Simulation summary

formula	space group	system	method	remark	result
amorphous In-Ga-Zn oxide (In:Ga:Zn = 2:1:2)	-	O atom (neighbours Zn at 2.00 Å (which has 4 O), Zn at 2.02 Å (4 O), In at 2.18 Å (5 O), In at 2.25 Å (6 O); 2.7 Å from the defect) at an O vacancy (charge 0; the missing O was bonded to 2 Ga and 1 Zn; nearest metals Ga at 1.4 Å, Ga at 1.7 Å, Zn at 2.0 Å, Zn at 3.0 Å and In at 3.2 Å), 1 eV broadening, energy scale calibrated to ZnO's measured peak	LAK with a full core hole on r2SCAN geometries	not checked against measurements; a learned potential made the glass	O K-edge absorption cross section at the 1st of 2 peaks 1.04 Mb; σ_abs at O K-edge peak 2 of 2 0.76 Mb
the aqueous cleavage of the Zn-O bond of Zn(OH)(H2O)2-OGa(OH)2(H2O) (a cluster model of an oxide of In, Ga, Zn or Sn, such as IGZO or ITO) by HF with H3O⁺	-	3 further explicit waters, etchant at 1 mol/L, its parts already together, a path on which the metal first binds the new group	ωB97M-V/SMD//B3LYP-D4	this method missed its lab check; includes the metal's uptake of water; the metal may hold too few waters; forms with a further bridge, which can be much lower, were left out	free energy of the pre-reaction complex with respect to the isolated reactants at 25 °C -74.2 kJ mol⁻¹; ΔG‡(TS1) vs. separated reactants (Zn–F formation, 25 °C) -47.7 kJ mol⁻¹; relative Gibbs energy ΔG of the intermediate (bond uncleaved, incoming non-water group bound to the metal, 25 °C, separated reactants as zero) -75.2 kJ mol⁻¹; Gibbs free energy change ΔG on going from the separated reactants to the second TS (Zn–O scission) at 25 °C -60.1 kJ mol⁻¹; Gibbs free energy of the product complex relative to the separated reactants at 25 °C -69.6 kJ mol⁻¹
Al	Fm-3m, cubic	substitutional-interstitial Mn-O pair (Mn on the Al site), separated by 3.41 Å, 2 host atoms adjacent to both, 4 Al around O, 108-site supercell	r²SCAN	-	minimum O-Al distance 1.85 Å
an O vacancy holding one H in amorphous InGaZnO4 of low density (5.24 g/cm³)	-	mean over sites	HISS	a learned potential made the glass; not checked against measurements	lowest single-hop barrier from metal-bound H to hydroxyl, charge state +1 1.59 eV; min. hopping barrier (single hop), H moving among metals, charge state +1 1.42 eV
GaSb	F-43m, cubic	Shockley partial with its Burgers vector at 90° to the dislocation line, Burgers vector 1/6⟨112⟩, line along ⟨110⟩, glide plane (111), core structure: glide set, with the double-period reconstruction, dipole array with cores 21 Å apart	r²SCAN	not checked against measurements	dislocation core energy per unit length (core radius rc = b), average of the Ga and Sb cores 0.105 eV/Å; average line energy of the Ga- and Sb-terminated dislocation cores, sum of core, elastic strain and fault terms 0.424 eV/Å; pre-logarithmic factor of the dislocation elastic energy 0.142 eV/Å; volume change per unit dislocation length, Ga/Sb core average 0.7 Å³/Å
Ru	P63/mmc, hexagonal	interstitial B atom	RPBE + defect scattering theory	-	Tr(Δρ0)/(3c) (c → 0) 2.72 μΩ cm per at.%
Cu2O(100) with 5.6 bridging OH per nm² (a model of copper's native oxide), carrying the product of RuCp2 → C10H9Ru* + H* (by C-H scission, and then H2O leaves to the gas, taking the surface's OH with it)	-	reaction Ru(C5H5)(C5H4)* + H2 → RuH(C5H4)* + CpH, 1.43 nm² periodic slab, gas held at 10 Pa	transition-state theory on HSE06-D3(BJ)//r2SCAN+rVV10	not checked against measurements; the precursor's own reaction is doubtful	Arrhenius activation energy at 250 °C, relative to the adsorbed state 1.70 eV; log10 of the forward rate constant from the adsorbed state (s⁻¹) at 250 °C -5.4; log10(k_−1/s⁻¹) for the reverse step at 250 °C 11.1; lg of the reactive collision probability at the surface at 250 °C -23.9
electron-induced dipolar dissociation (DD) of an isolated InBr molecule into In⁺ and Br⁻	-	-	PBE0-D3(BJ)//ωB97X-D3(BJ)	not checked against measurements	thermochemical threshold at 0 K 6.42 eV
gaseous GeMe3Cl	-	name: chlorotrimethylgermane	CCSD(T)//ωB97X-D3(BJ)	not checked against measurements	ionization energy without geometry relaxation 10.40 eV; adiabatic IP 9.63 eV
amorphous HfO2 with 6.7 OH per nm²	-	reaction O-H* + Ta(NMe2)5 → O-Ta(NMe2)4* + HNMe2 (Ta(NMe2)5 = pentakis(dimethylamido)tantalum), 1.19 nm² cell	HSE06-D3(BJ)//r2SCAN+rVV10	not checked against measurements; one patch of a glass that a learned potential made	energy change of reaction from isolated reactants to adsorbed products -1.63 eV; reaction energy to the fully separated products, referenced to the separated reactants -0.93 eV; ΔE_rxn (separated reactants → separated products, surface annealed) -1.64 eV; energy cost of desorbing the volatile by-product 0.70 eV
slab of Ge(110) whose top-layer atoms are each capped with one H	-	etch step (*Ge)(*GeH)2GeH + HF(g) → (*Ge)(*GeH)2GeF + H2(g) (HF replacing H), simulation cell of 1.36 nm²	r2SCAN+rVV10	-	transition-state shift in the cell's outward dipole moment, referenced to the surface before the step -0.06 e Å; net charge on the reacting Ge atom at the transition state from Hirshfeld population analysis 0.17 e; net charge on the reacting F atom at the transition state from Hirshfeld population analysis -0.22 e; change in supercell dipole along the outward surface normal, from the pre-reaction surface to the post-reaction surface free of gaseous products -0.16 e Å
pseudomorphic Mo/V(110)	-	-	RPBE	the same calculation in r2SCAN+rVV10 missed its lab check on wetting	ΔEf (ML 1) per atom vs. unstrained bulk metal, negative for wetting -0.08 eV; film growth energy per atom for monolayer 2, referenced to the relaxed bulk metal 0.23 eV; film growth energy per atom for monolayer 3, referenced to the relaxed bulk metal 0.14 eV; change in surface energy on adding the first monolayer, relative to the bulk metal -0.20 J/m2; per-atom atomization energy of the first adsorbed monolayer, to free atoms and the bare substrate 5.73 eV; overlayer-to-subsurface energy difference per atom, E_sub − E_surf, for the first ML capped by one substrate layer 0.08 eV
Cl⁻ + PbCl2 dissociation channel of isolated PbCl3⁻	-	-	ωB97M-V//ωB97X-D3(BJ)	not checked against measurements	ΔE of dissociation at 0 K 2.29 eV
O-covered Rh(100) at a coverage of 10.5 O atoms/nm², starting from the clean surface	-	reaction O(g) → O(surface), surface area of 1.15 nm² per cell	r2SCAN+rVV10	this method missed its lab check; a rebuilt layer, which a real surface needn't reach; its electronic state is in doubt	average reaction energy from zero to this coverage -4.78 eV
amorphous Ga2O3	-	O atom (bonded to 3 Ga; 3.65 Å from the defect) at interstitial H (charge -1; as H on metal; nearest metals Ga at 1.5 Å, Ga at 1.9 Å, Ga at 2.9 Å, Ga at 3.2 Å and Ga at 3.3 Å)	r²SCAN	such values missed their lab check; a learned potential made the glass; usually not the lowest form at this charge	¹⁷O quadrupolar coupling constant C_Q 4.06 MHz; η (EFG) 0.59
one W atom on free-standing monolayer 1H-MoSe2 with two neighbouring empty Se columns	-	-	RPBE on r2SCAN+rVV10 geometries	the same calculation in r2SCAN+rVV10 missed its lab check	energy of the transition state for crossing the sheet, with the free atom as zero -4.98 eV; transition-state energy for passing through the sheet, relative to an adatom on the pristine sheet -4.00 eV
amorphous silicon oxycarbide with 9% C and no H (modelled as Si42C10O64)	-	one NH3 molecule, at one cell's bottleneck, in a ring of 9 Si and 9 O atoms, centred 2.38 Å from the nearest atom of the undisturbed glass, closest contact H to O 2.22 Å	r2SCAN on r2SCAN+rVV10 geometries	not checked against measurements; the glass is a bond-switching model; for the intact gas, which may also react with the glass	permeation energy barrier ΔE_perm (top of the easiest pathway through the glass, with the free gas as zero) 0.47 eV; migration barrier from the lowest-energy site to the highest saddle point on the most favorable path through the glass 1.55 eV
polar orthorhombic (Pca21) ZrO2 with La on 6.25% of the cation sites, Si on 3.12% of the cation sites and compensating vacancies on 1.56% of the O sites	-	stress-free, one quasi-random Zr29La2SiO63 cell, single domain, axis 1 the long one and 3 along the polarization as counted from fluorite	HSE	not checked against measurements; the polar phase is strongly distorted	piezoelectric tensor component e33 -1.03 C m⁻²; piezoelectric tensor component e31 -1.51 C m⁻²; piezoelectric tensor component e32 -1.54 C m⁻²; piezoelectric tensor component e15 0.06 C m⁻²; piezoelectric tensor component e24 0.96 C m⁻²
gas-phase dissociative electron attachment e⁻ + InMe2(PH3) → InMe2⁻ + PH3	-	-	CCSD(T)//ωB97X-D3(BJ)	not checked against measurements	thermochemical threshold at 0 K -1.09 eV
homogeneous gas reaction in which RhCl(CO)2 and SiH2Cl2 swap ligands to yield RhH(CO)2 and SiHCl3	-	-	ωB97X-D3(BJ)	-	new Rh–H bond length in the first product 1.52 Å; Rh-H Mayer BO (bond formed, product 1) 0.92; Rh Hirshfeld charge (first product) 0.08 e; interatomic distance R(Si-Cl) of the newly created bond in the second product 2.03 Å; Si-Cl Mayer BO (bond formed, product 2) 1.22; partial atomic charge of silicon in the second product (Hirshfeld method) 0.35 e
Br2-induced oxidation in water of the In–N linkage in an In(OH)2(H2O)–NH2 cluster representing InN	-	3 additional explicit water molecules, 1 M etchant, stepwise oxidation	r2SCAN-D4/SMD//B3LYP-D4	this method missed its lab check; no saddle was found, so a constrained structure stands in for it; includes the metal's uptake of water; the metal may hold too few waters	ΔG‡(TS1) vs. separated reactants (N–Br formation, 25 °C) 63.7 kJ mol⁻¹
elementary step AlH2I* → AlH2* + I* at the Al/Ir-terminated (110) surface of IrAl	-	-	r2SCAN+rVV10//rev-vdW-DF2	the same calculation in rev-vdW-DF2 missed its lab check; the barrier may be far too high, as the path may not begin at the reactant's lowest pose; the saddle is mainly another motion than the bond's breaking	ETS relative to the gas-phase reactant -3.41 eV
CuAu-ordered GaAlAs2	-	Ti-on-Al substitution, ordered phase of the alloy	r2SCAN with HSE06 band edges	this method missed its lab check	max. stable charge state q 1 e; minimum stable charge q_min -1 e
amorphous mixed oxide of indium, gallium and zinc in the atomic proportions 3:1:2	-	In atom (bonded to 7 O at 2.10 to 2.64 Å), quenched sample no. 7, free of defects	r²SCAN	such values missed their lab check, which had only other elements; a learned potential made the glass	QCC C_Q for In-115 269 MHz; η (EFG) 0.86